{"compound": "triclinic SrCa₃La₂Sb₂O₁₂", "space_group": "P1, #1", "method": "DFT (r2SCAN)", "mean Bader charge on strontium atoms [e]": 1.62, "mean Bader charge on calcium atoms [e]": 1.59, "mean Bader charge on lanthanum atoms [e]": 2.16, "mean Bader charge on antimony atoms [e]": 3.03, "mean Bader charge on oxygen atoms [e]": -1.40}
{"compound": "tetragonal W₂Co", "space_group": "I4/mcm, #140", "method": "DFT (r2SCAN)", "mean Bader charge on tungsten atoms [e]": 0.40, "mean Bader charge on cobalt atoms [e]": -0.81}
{"compound": "Ga-1212 Sr₂EuCu₂GaO₇", "method": "r2SCAN+U", "mean Bader charge on strontium atoms [e]": 1.61, "mean Bader charge on europium atoms [e]": 2.04, "mean Bader charge on copper atoms [e]": 1.11, "mean Bader charge on gallium atoms [e]": 1.85, "mean Bader charge on oxygen atoms [e]": -1.33}
{"compound": "Ba3GeO", "space_group": "Imma", "method": "r2SCAN+rVV10", "mean Bader charge on barium atoms [e]": 1.21, "mean Bader charge on germanium atoms [e]": -2.14, "mean Bader charge on oxygen atoms [e]": -1.49}
{"compound": "cubic NaTl", "space_group": "Fd3̄m, #227", "method": "DFT (r2SCAN)", "mean Bader charge on sodium atoms [e]": 0.78, "mean Bader charge on thallium atoms [e]": -0.78}
{"compound": "monoclinic In₅Ga₄", "space_group": "C2/m, #12", "method": "DFT (r2SCAN)", "mean Bader charge on indium atoms [e]": 0.17, "mean Bader charge on gallium atoms [e]": -0.21}
{"compound": "tetragonal U₂CuSb₄", "space_group": "P4̄m2, #115", "method": "DFT (r2SCAN)", "mean Bader charge on uranium atoms [e]": 1.51, "mean Bader charge on copper atoms [e]": -0.32, "mean Bader charge on antimony atoms [e]": -0.67}
{"compound": "BaWO4", "space_group": "P21/c", "method": "DFT (r2SCAN)", "mean Bader charge on barium atoms [e]": 1.67, "mean Bader charge on tungsten atoms [e]": 3.06, "mean Bader charge on oxygen atoms [e]": -1.18}
{"compound": "tetragonal Ba₂HoTaO₆", "space_group": "I4/m, #87", "method": "DFT (r2SCAN)", "mean Bader charge on barium atoms [e]": 1.58, "mean Bader charge on holmium atoms [e]": 2.17, "mean Bader charge on tantalum atoms [e]": 3.00, "mean Bader charge on oxygen atoms [e]": -1.39}
{"compound": "cubic YMgCu₂", "space_group": "Fm3̄m, #225", "method": "DFT (r2SCAN)", "mean Bader charge on yttrium atoms [e]": 1.54, "mean Bader charge on magnesium atoms [e]": 1.49, "mean Bader charge on copper atoms [e]": -1.52}
{"compound": "monoclinic Rh₂Zn", "space_group": "C2/m, #12", "method": "DFT (r2SCAN)", "mean Bader charge on rhodium atoms [e]": -0.22, "mean Bader charge on zinc atoms [e]": 0.45}
{"compound": "(H3O)Ga(H5O2)F5·2H2O", "space_group": "Pc", "method": "r2SCAN+rVV10", "mean Bader charge on gallium atoms [e]": 2.22, "mean Bader charge on oxygen atoms [e]": -1.26, "mean Bader charge on hydrogen atoms [e]": 0.66, "mean Bader charge on fluorine atoms [e]": -0.78}